DFT results

At the MEAM (force field) level, L12 MnNi3 (space group Pm-3m, No. 221) shows a min. optical phonon freq. at Γ (imag. as negative) of 212.8 cm⁻¹. At the GGA-PBE level, Ni2TeCS2 (space group P21) (+1% biaxial strain in the (001) plane) (remark: doubtful) shows a d_min(C–first shell) of 1.706 Å. According to PET-MAD-S 1.6 (machine-learned potential), HfSn3S2Se6 (space group P3m1, No. 156) (remark: doubtful: it includes the strain energy of another functional's geometry) has a formation enthalpy of -0.7 eV/atom. According to Tersoff (force field), SiGe7 (space group Pmm2, No. 25) has a volume per atom of 22 Å³/atom. At the GGA-PBEsol level, RbAgO (space group P4/nmm, No. 129) shows a formation enthalpy of -0.3 eV/atom. According to DFT-LDA, FeCo3PdNi3 (space group P-4m2, No. 115) (+2.4% [001] uniaxial strain, lateral dimensions fixed) has a magnetic moment per atom of 1.2 μ_B/atom. According to CHGNet 0.3.0 (machine-learned potential), BST50 (space group Fm-3m, No. 225) (uniaxial strain ε = +3% along [111]) (remark: without LO-TO splitting) has a highest Γ-point phonon frequency of 744 cm⁻¹. At the WC level, InAuO (space group Cmme, No. 67) (-2.25% (001) biaxial strain) shows a D(E) averaged from about 0.2 eV below to about 0.2 eV above E_F of 0.084 states/eV per atom. At the PET-MAD-S 1.6 (machine-learned potential) level, ZrTi2MoN4 (space group R3m, No. 160) shows a volume per atom of 10 Å³/atom. At the r²SCAN level, MgAu2P (space group Cmcm, No. 63) shows a D(E) averaged from about 0.4 eV below to about 0.4 eV above E_F of 0.238 states/eV per atom. At the PET-OMat-S (machine-learned potential) level, beta1-trinickel silicide (+3.6% (111) biaxial strain) shows an E(ε) − E(0) of 34.31 meV atom⁻¹ and a mean in-plane stress σ_∥ (positive = tensile) of 12.81 GPa. At the revTPSS level, TiWSn4 (space group Fdd2, No. 43) (+4.5% (001) biaxial strain) shows a calculated E_gap of 0.0 eV. At the GGA-PBE level, InScAl2Sb4 (space group Pmm2, No. 25) shows a calculated E_gap of 0.7 eV. At the GGA-PBEsol level, InAlSb2 (space group Cm, No. 8) shows a min. NN distance for In of 2.976 Å. According to optB88-vdW, a sheet of ReMoTe4 has a calculated E_gap of 0.0 eV. According to rev-vdW-DF2, Mo3VS7Se (space group P3m1, No. 156) (-1.5% (0001) biaxial strain) has a magnetic moment per atom of 0.1 μ_B/atom.